Formula	Symmetry	Case	Theory	Remark	DOS near EF (about ±0.2 eV) [states/eV per atom]
Pd3Te2	Cmcm	-	BEEF-vdW	-	0.595
NbSi2Ti3	Fmm2	-	DFT-PBEsol	doubtful: the average over energy may be far from the value at the Fermi level itself, and can even change the other way	0.546
Al5CoNbTi3	P4mm	-3% strain along [001], no Poisson relaxation	r2SCAN-L	-	0.748
Pt2Sn3	P2_1/m	-	MS-PBEl	-	0.344